DFT results

According to HSE06-D3(BJ)//r2SCAN+rVV10, the ligand transfer F* + Sn(acac)2 → acac* + SnF(acac), which hands acac to a top In atom (originally bonded to 6 F) on (01-12) InF₃ surface (1.17 nm² surface cell) (remark: not checked against measurements) has a reaction energy (from the separated reactants to the separated products) of -0.64 eV.

At the CCSD(T)//ωB97X-D3(BJ) level, the gas-phase ion-pair formation e⁻ + toluene → Ph⁺ + CH3⁻ + e⁻ (remark: not checked against measurements) shows a thermochemical threshold energy at 0 K of 12.56 eV.

At the r2SCAN+rVV10 level, Ga₂Cl₆ adsorbed on the α-cristobalite SiO₂ (101) surface (4.9 single silanols nm⁻²) (coverage 0.61 × 10¹⁴ cm⁻², molecular state) (remark: this method missed its lab check; partly dissociated, with a bond stretched by over 18%) shows an adsorption energy (negative if bound) of -1.14 eV.

At the r2SCAN-D4//ωB97X-D3(BJ) level, the dissociation of GeCl₃ into GeCl₂ and Cl in the gas phase (remark: not checked against measurements) shows a bond dissociation energy at 0 K of 2.13 eV.

At the HSE06 on r2SCAN geometries level, an O atom (bonded to 1 In, 1 Ga and 1 Zn at 1.83 to 2.06 Å) in low-density amorphous InGaZnO₄ (4.75 g/cm³) (melt-quench model no. 1, without defects) (remark: such values missed their lab check; a learned potential made the glass) shows a quadrupole coupling C_Q of ¹⁷O of 5.27 MHz.

At the hybrid DFT (HSE06) level, V_O+H+F near the interface of amorphous Al₂O₃ on amorphous InGaZnO₄ (0.4 Å into the a-Al₂O₃ from interface 2) (remark: one site in one model; one charge is only metastable; includes a wider rearrangement of the stack; this method missed its lab check) shows a transition level above valence band of amorphous InGaZnO4 (+2/+1) of 3.48 eV and a transition level above valence band of amorphous InGaZnO4 (+2/0) of 2.93 eV.

According to r2SCAN+rVV10, a free-standing (111) slab of nonpolar orthorhombic (Pbcn) ZrO₂ with 5 cation layers (indices for (a, b, c) = (5.0, 5.6, 5.2) Å, 4 H₂O(ads) per 48 Å² on each side) (remark: not checked against measurements; the Pbcn crystal isn't quite a minimum) has a mean bond length of O bound to 2 cations (at the surface) of 1.99 Å, a mean Bader charge of O bound to 2 cations (at the surface) of -1.27 e, a mean bond length of O bound to 3 cations (at the surface) of 2.12 Å, a mean Bader charge of O bound to 3 cations (at the surface) of -1.35 e, a mean bond length of OH bound to 1 cation (at the surface) of 2.08 Å and a mean Bader charge of OH bound to 1 cation (at the surface) of -0.68 e.

According to PBEsol (partly with r2SCAN force constants) + T-matrix and Boltzmann transport, Nb at a substitutional site in elemental silicon (charge state -1, 2 unpaired electrons, free-carrier scattering neglected) (remark: the same calculation in r2SCAN missed its lab check on dopants that give free carriers; leaves out scattering by the defect's spin or reorientation; from a small supercell, whose images affect the defect strongly) has a lattice thermal conductivity at 300 K (1e17 defects/cm³) of 130 W/(m K), a lattice thermal conductivity at 300 K (1e18 defects/cm³) of 125 W/(m K), a lattice thermal conductivity at 300 K (1e19 defects/cm³) of 101 W/(m K) and a lattice thermal conductivity at 300 K (1e20 defects/cm³) of 55.3 W/(m K).

According to hybrid DFT (HSE06), a Si vacancy near the interface of Si4O5N2 on Si(001) (1.8 Å into the Si from interface 2, at a site bonded to 4 Si) (remark: one site in one model; includes a wider rearrangement of the stack; not converged with the cell's size; this method missed its lab check; includes rebonding) has a vertical level above valence band of Si (charge -1 to 0) of 0.47 eV, a relaxation energy after the vertical transition (charge -1 to 0) of 0.39 eV and a mass-weighted displacement ΔQ between the charge states (0/-1) of 12.9 amu^½ Å.

At the LDA on r2SCAN+rVV10 geometries level, a substrate-free Hf₀.₅Zr₀.₅O₂ film with a thickness of 3 cation layers, cut parallel to the (111) plane of the polar Pca21 crystal (polar c axis, alternating Hf/Zr planes, 4 × (O → 2 F) per 45 Å² surface cell on each side) (remark: not checked against measurements; it may have no barrier to the lower form; only metastable) shows a vacuum level at the polarization's positive face minus that at its negative face of 0.18 eV.

According to r2SCAN+rVV10, the reaction Cl* + SiH3* → SiH3Cl (ligand's removal by a reducing agent's fragment; following SiH3Cl → SiH3* + Cl*; the grafted Si is bonded to three Ru of the surface) on Ru(0001) clean surface (1.01 nm² surface cell) (remark: other bonds change too) has a zero-point correction to the activation barrier (from the start of the path) of -0.01 eV and a zero-point correction to the reaction energy (to the separated products) of 0.04 eV.

According to r2SCAN+rVV10, one Na atom on a substrate-free GaS single layer with an isolated S vacancy in the uppermost S plane (adsorbed state for incidence from below) (remark: this method missed its lab check) has a height above the sheet's mid-plane of -4.19 Å.

At the HSE06-D3//r2SCAN+rVV10 level, InMe3 adsorbed on fluorinated α-Al2O3(0001), with 15.3 bridging F per nm² (coverage 0.73 × 10¹⁴ cm⁻², molecular state) (remark: not checked against measurements) shows an adsorption energy (negative if bound) of -0.57 eV.

According to RPBE//rev-vdW-DF2, Ir(acac)3 adsorbed on Ir(111) precovered with 11.2 Al per nm² (1.61 nm² cell, acac: acetylacetonate) (remark: the same calculation in rev-vdW-DF2 missed its lab check on clean surfaces; the search may have missed a lower arrangement of the layer; it binds differently on the clean surface) has a change in adsorption energy from the clean surface (positive if weaker) of -1.13 eV.

According to r2SCAN+rVV10, initially bare NiAl(110), after adsorbing 8.7 Br per nm² (0.92 nm² cell) has a mean Bader charge (added Br bonded to 2 Al and 1 Ni) of -0.67 e, a mean Br-Ni bond length (added Br bonded to 2 Al and 1 Ni) of 2.451 Å and a mean Br-Al bond length (added Br bonded to 2 Al and 1 Ni) of 2.639 Å.

According to rev-vdW-DF2//r2SCAN+rVV10, SiCl4 adsorbed on bare rutile TiO2(110) (coverage 0.87 per nm², reacted: split into SiCl3 (on O and Ti) and Cl (on Ti), 1 Si-Cl bond opened) (remark: not checked against measurements; depends on the slab's thickness; other products may be lower) has a reactive adsorption energy from the gas (negative if exothermic) of -1.77 eV.

According to DFT (r2SCAN), the fcc Ir(111) / CsCl-type IrAl(110) junction (listed from the bottom up, matched at 15:8 surface cells, strained by up to 1.9%, close-packed rows parallel) (remark: this method missed its lab check; an idealized interface) has a work of adhesion (between the lower Ir and the upper IrAl) of 4.10 J/m².

At the r2SCAN+rVV10 level, a free-standing (111) film of 5 cation layers cut from cubic (Fm-3m) HfO2 (in-plane lattice relaxed, with areas as cut, bare, held to its symmetry) (remark: not checked against measurements) shows an energy of the crystal that it was cut from relative to the bulk monoclinic (P21/c) phase of 203.1 meV per cation.

At the DFT (PBEsol) level, the band of the antisymmetric N-H stretch of weakly hydrogen-bonded NH2 bonded to Si (the lower in wavenumber of 2 such; one mode per cell) at the reacting site after the step Mo(CO)6 → Mo(CO)5* + CO on β-Si₃N₄(0001) with NH₂ and NH coverages of 6.0 and 6.0 nm⁻² (cell area 1.5 nm²) (remark: not checked against measurements; the product may have lower forms) shows an infrared intensity (per cell, field normal to the surface) of 28 km/mol.

At the rev-vdW-DF2 level, SiCl4 adsorbed on Mo/Si-terminated tetragonal MoSi2(110) shows a zero-point energy change on adsorption of -0.02 eV, a net Bader charge on the adsorbate of -0.94 e, a work function change on adsorption (one adsorbate per 1.25 nm²) of 0.62 eV and a highest harmonic wavenumber of the adsorbate of 513 cm-1.

At the r2SCAN+rVV10 level, the reaction Ru(dmbd)(CO)3 → Ru(dmbd)(CO)2* + CO* (Ru(dmbd)(CO)3 = tricarbonyl(2,3-dimethylbutadiene)ruthenium) at a full inhibitor layer of 3-hexyne (bound by hexyne → C6H9* + ½ H2; 2.7 per nm²), less one molecule per cell, on bare Cu(111) surface (1.48 nm² supercell) (remark: the inhibitors move aside, over an unknown barrier) shows a reacting Ru-C distance at the transition state of 2.39 Å, a reacting Ru-Cu distance at the transition state of 2.68 Å and a reacting C-Cu distance at the transition state of 1.91 Å.

At the r2SCAN+rVV10 level, the reaction Si-O + HF → Si-F + H-O of one molecule with one Si-O bond in a-Si₄O₅N₂ (product of attack on a representative 1.59 Å Si–O bond, attacked Si initially coordinated by 4 O, leaving O by 2 Si at 128° to that bond) (remark: a learned potential made the glass; the attacked bond doesn't fully break) shows a Bader charge of the attacked Si of 3.29 e, a Bader charge of the leaving O of -1.52 e, a Bader charge of the molecule's F of -0.85 e and a Bader charge of the transferred H of 0.68 e.

At the ωB97M-V//ωB97X-D3(BJ) level, SiH₃⁻ formation via B atom loss upon electron attachment to gas-phase B(SiH₃) (remark: not checked against measurements; a structure keeps a stray imaginary mode) shows a thermochemical threshold energy at 0 K of 1.13 eV.

At the r2SCAN+rVV10 level, Sc-doped wurtzite AlN with Sc on 25% of cation sites ((0001) film, -3% biaxial strain, one Al₃₆Sc₁₂N₄₈ SQS) (remark: not checked against measurements) shows a longitudinal sound speed along c at open circuit of 10.04 km/s.

According to B2GP-PLYP-D3(BJ)//ωB97X-D3(BJ), the gas-phase dissociative electron attachment e⁻ + SnH2Et2 → SnHEt2⁻ + H (remark: not checked against measurements) has a thermochemical threshold energy at 0 K of 1.50 eV.

At the hybrid DFT (HSE06) level, tetragonal (P42/nmc) HfO2 with Y on 3.12% of the cation sites and Ta on 3.12% of the cation sites (stress-free, one quasi-random Hf30YTaO64 cell) (remark: the same calculation in r2SCAN+rVV10 missed its lab check; the tetragonal cell is distorted, and is tetragonal only on average; the cell is held, and may deform if free) shows a mean static permittivity (at fixed strain) of 58.5, a lowest principal static permittivity (at fixed strain) of 18.7, a middle principal static permittivity (at fixed strain) of 75.5 and a highest principal static permittivity (at fixed strain) of 81.3.

At the DFT (LDA) level, O-deficient orthorhombic Pca2_1 Hf₀.₅Zr₀.₅O₂ with uncompensated vacancies on 3.12% of the O sites (unstressed, one Hf₁₆Zr₁₆O₆₂ special quasi-random structure, single-domain, long axis labelled 1, positive 3 along the polarization relative to the fluorite parent phase) (remark: not checked against measurements) shows an elastic constant C11 of 406 GPa, an elastic constant C22 of 387 GPa, an elastic constant C33 of 343 GPa, an elastic constant C23 of 128 GPa, an elastic constant C13 of 129 GPa and an elastic constant C12 of 170 GPa.

According to DFT (r2SCAN), an O atom (bonded to 4 In at 2.10 to 2.27 Å) in amorphous In2O3 (defect-free, quenched sample 2) (remark: such values missed their lab check; a learned potential made the glass) has a quadrupole coupling C_Q of ¹⁷O of 1.56 MHz and a field-gradient asymmetry η of 0.85.

According to hybrid DFT (HSE06), Ge substituting for N in gallium mononitride (spin magnetic moments of 0 and 1 μB in charge states +5 and +4, respectively, metastable in charge state +5) (remark: it has rearranged away from the named sites; the same atoms are lower as another defect; one charge is never the lowest (negative U); an unsure charge correction; one charge would lose its carrier to a band) has a mass-weighted displacement ΔQ between the charge states (+5/+4) of 2.54 amu^½ Å and a largest displacement of an atom between the charge states (+5/+4) of 0.19 Å.

According to transition-state theory on rev-vdW-DF2//r2SCAN+rVV10, the reaction MoCl5 → MoCl4* + Cl* at a full inhibitor layer of (dimethylamino)trimethylsilane (bound by SiMe3(NMe2) → SiC5H14N* + ½ H2; 1.8 per nm²), less one molecule per cell, on bare Pt(111) surface (A = 1.67 nm², P = 10 Pa) (remark: not checked against measurements; an unconfirmed saddle; its electronic state is in doubt; the product can fall back, so it assumes a further step that takes 1 s; with estimated vibrations) has a log10 of the net rate per site in s⁻¹, ignoring competing reactions (250 °C) of -0.1, a log10 of the net rate per site in s⁻¹, ignoring competing reactions (400 °C) of 0.1 and a log10 of the net rate per site in s⁻¹, ignoring competing reactions (550 °C) of 0.2.

At the PBE0-D3(BJ)//ωB97X-D3(BJ) level, gaseous Rh(acac)(cod) (name: (acetylacetonato)(1,5-cyclooctadiene)rhodium) (remark: not checked against measurements) shows a vertical ionization energy of 6.95 eV and an adiabatic ionization energy of 6.78 eV.

At the PBEsol on r2SCAN geometries level, an extra K atom in phosphosilicate glass with one P to eight Si (charge state +1, EF at midgap, averaged over the lowest-energy site of each cell) (remark: not checked against measurements; the glass is a bond-switching model) shows a solution energy (against bulk K) of -2.27 eV and a solution energy (against a free K atom) of -3.20 eV.